Calculated properties

formula, symmetry, case, measured, method, electron affinity [eV]
α-Ga2O3, R-3c, "(0001) surface, 4.5 Å film", Ga2O3 (C2/m): electron affinity = 4 eV (approximate), DFT (PBE), 4.09